Simulation summary

Within r²SCAN, extra Cu atom at an interstitial site near the SiO2/Si3N4 interface (0.5 Å into the amorphous SiO2 from interface 2, bonded to 2 N + 2 O at charge +2, bonded to 1 N + 1 O + 2 Si at charge -1) (remark: one site in one model; not converged with the cell's size; its depth differs with its charge; the same calculation in HSE06 missed its lab check) is found to have a transition level above valence band of amorphous Si3N4 (+1/-1) of 2.31 eV.